When Mg5Pd2 [Ibam] is calculated with DFT-r2SCAN, the first-neighbor distance r(Mg–Pd) is 2.69 Å.
When Ti2NiPdCu2In2 [P-4m2, no. 115] is calculated with DFT-r2SCAN, the first-neighbor distance r(Ti–Cu) is 2.65 Å, the first-neighbor distance r(Ti–Ni) is 2.65 Å, the first-neighbor distance r(Cu–In) is 2.66 Å, the first-neighbor distance r(Ni–In) is 2.66 Å and the first-neighbor distance r(Pd–In) is 2.72 Å.
We ran r2SCAN+U on Mg14MnCrO16 [Pmmm, no. 47] and found that its first-neighbor distance r(Mg–O) is 2.01 Å, its first-neighbor distance r(Cr–O) is 2.05 Å and its first-neighbor distance r(Mn–O) is 2.11 Å.
We ran r2SCAN+rVV10 on La4SiSbS2 [P2/m, no. 10] and found that its first-neighbor distance r(La–S) is 3.00 Å, its first-neighbor distance r(La–Si) is 3.05 Å and its first-neighbor distance r(La–Sb) is 3.15 Å.
We ran DFT-r2SCAN on V2MoRu [P4/mmm] and found that its first-neighbor distance r(V–Mo) is 2.62 Å and its first-neighbor distance r(V–Ru) is 2.62 Å.
We ran DFT-r2SCAN on NaB3O3(OH)4 [C2/c, no. 15] and found that its first-neighbor distance r(H–O) is 0.98 Å, its first-neighbor distance r(B–O) is 1.35 Å and its first-neighbor distance r(Na–O) is 2.38 Å.
We ran DFT-r2SCAN on Y3Pd7Ga4 [C2/m, no. 12] and found that its first-neighbor distance r(Pd–Ga) is 2.51 Å, its first-neighbor distance r(Y–Ga) is 2.96 Å and its first-neighbor distance r(Y–Pd) is 3.00 Å.
When PrIr2B2 [Fddd, no. 70] is calculated with DFT-r2SCAN, the first-neighbor distance r(Ir–B) is 2.09 Å and the first-neighbor distance r(Pr–B) is 3.03 Å.
We ran DFT-r2SCAN on CaFe2Al10 [Cmcm] and found that its first-neighbor distance r(Fe–Al) is 2.51 Å, its smallest aluminum–aluminum separation d_min is 2.55 Å and its first-neighbor distance r(Ca–Al) is 3.09 Å.
When CsCoRuCl6 [C2, no. 5] is calculated with r2SCAN+U+rVV10, the first-neighbor distance r(Ru–Cl) is 2.34 Å, the first-neighbor distance r(Co–Cl) is 2.43 Å and the first-neighbor distance r(Cs–Cl) is 3.40 Å.
We ran DFT-r2SCAN on BaAcBS4 [P21/m, no. 11] and found that its first-neighbor distance r(B–S) is 1.93 Å, its first-neighbor distance r(Ac–S) is 2.94 Å and its first-neighbor distance r(Ba–S) is 3.18 Å.
We ran DFT-r2SCAN on La2GaGe6 [C2/m, no. 12] and found that its smallest germanium–germanium separation d_min is 2.47 Å, its first-neighbor distance r(Ga–Ge) is 2.57 Å and its first-neighbor distance r(La–Ge) is 3.17 Å.
We ran DFT-r2SCAN on YIrIn4 [Cmcm, no. 63] and found that its first-neighbor distance r(Ir–In) is 2.70 Å, its smallest indium–indium separation d_min is 3.02 Å and its first-neighbor distance r(Y–Ir) is 3.14 Å.
When Sc3Se3S [I4132, no. 214] is calculated with DFT-r2SCAN, the first-neighbor distance r(Sc–Se) is 2.67 Å and the first-neighbor distance r(Sc–S) is 2.69 Å.
We ran r2SCAN+U on Mg2VWO6 [P21/c, no. 14] and found that its first-neighbor distance r(W–O) is 1.90 Å, its first-neighbor distance r(V–O) is 1.96 Å and its first-neighbor distance r(Mg–O) is 2.03 Å.
When C11H14ClN3O3S [P-1, no. 2] is calculated with r2SCAN+rVV10, the first-neighbor distance r(H–O) is 0.98 Å, the first-neighbor distance r(H–N) is 1.02 Å, the first-neighbor distance r(C–H) is 1.08 Å, the first-neighbor distance r(C–O) is 1.23 Å, the first-neighbor distance r(C–N) is 1.29 Å and the smallest carbon–carbon separation d_min is 1.37 Å.
We ran r2SCAN+U on AgBiCuO4 [Imma, no. 74] and found that its first-neighbor distance r(Cu–O) is 1.99 Å, its first-neighbor distance r(Bi–O) is 2.15 Å and its first-neighbor distance r(Ag–O) is 2.25 Å.
We ran DFT-r2SCAN on La2Co4Ge3P [P4mm, no. 99] and found that its first-neighbor distance r(Co–P) is 2.25 Å, its first-neighbor distance r(Co–Ge) is 2.32 Å, its first-neighbor distance r(La–Co) is 3.13 Å and its first-neighbor distance r(La–Ge) is 3.21 Å.
We ran r2SCAN+rVV10 on C4H12Cu3N20 [P-1] and found that its first-neighbor distance r(N–H) is 1.02 Å, its first-neighbor distance r(C–H) is 1.09 Å, its smallest nitrogen–nitrogen separation d_min is 1.14 Å and its first-neighbor distance r(Cu–N) is 1.95 Å.
When V3RuIr6 [P21/m, no. 11] is calculated with DFT-r2SCAN, the first-neighbor distance r(V–Ir) is 2.61 Å, the first-neighbor distance r(V–Ru) is 2.64 Å and the smallest iridium–iridium separation d_min is 2.66 Å.
We ran DFT-r2SCAN on Ba3Zn3(TeO6)(PO4)2 [P321] and found that its first-neighbor distance r(P–O) is 1.53 Å, its first-neighbor distance r(Zn–O) is 1.89 Å, its first-neighbor distance r(Te–O) is 1.93 Å and its first-neighbor distance r(Ba–O) is 2.65 Å.
When Hg5At2 [C2/m, no. 12] is calculated with r2SCAN+rVV10, the smallest mercury–mercury separation d_min is 2.65 Å and the first-neighbor distance r(Hg–At) is 2.85 Å.
When Au2SnSb [Pmmm] is calculated with DFT-r2SCAN, the first-neighbor distance r(Au–Sb) is 2.85 Å and the first-neighbor distance r(Au–Sn) is 2.85 Å.
We ran r2SCAN+rVV10 on LiAg5Br8 [I-4] and found that its first-neighbor distance r(Li–Br) is 2.59 Å and its first-neighbor distance r(Ag–Br) is 2.67 Å.
When Ti3Mo2Ir [Cmmm, no. 65] is calculated with DFT-r2SCAN, the first-neighbor distance r(Ti–Ir) is 2.69 Å and the first-neighbor distance r(Ti–Mo) is 2.70 Å.
We ran r2SCAN+rVV10 on C15H14N4O5 [P-1, no. 2] and found that its first-neighbor distance r(H–O) is 1.01 Å, its first-neighbor distance r(H–N) is 1.03 Å, its first-neighbor distance r(C–H) is 1.08 Å, its first-neighbor distance r(C–O) is 1.22 Å, its first-neighbor distance r(C–N) is 1.28 Å and its smallest carbon–carbon separation d_min is 1.38 Å.
We ran DFT-r2SCAN on Na2PuS3 [C2/m, no. 12] and found that its first-neighbor distance r(Pu–S) is 2.69 Å and its first-neighbor distance r(Na–S) is 2.80 Å.
We ran DFT-r2SCAN on MgAuZn [P-62m, no. 189] and found that its first-neighbor distance r(Au–Zn) is 2.61 Å and its first-neighbor distance r(Mg–Au) is 2.84 Å.
When KNa2PuCl6 [R3, no. 146] is calculated with r2SCAN+rVV10, the first-neighbor distance r(Na–Cl) is 2.72 Å, the first-neighbor distance r(Pu–Cl) is 2.73 Å and the first-neighbor distance r(K–Cl) is 3.02 Å.
We ran DFT-r2SCAN on niobium oxyphosphate [Cc, no. 9] and found that its first-neighbor distance r(P–O) is 1.52 Å and its first-neighbor distance r(Nb–O) is 1.77 Å.
When Ca2CuAs2 [C2/m] is calculated with DFT-r2SCAN, the first-neighbor distance r(Cu–As) is 2.35 Å and the first-neighbor distance r(Ca–As) is 2.97 Å.
When TaWMo4 [Cmmm, no. 65] is calculated with DFT-r2SCAN, the smallest molybdenum–molybdenum separation d_min is 2.73 Å, the first-neighbor distance r(Ta–Mo) is 2.76 Å and the first-neighbor distance r(W–Mo) is 2.76 Å.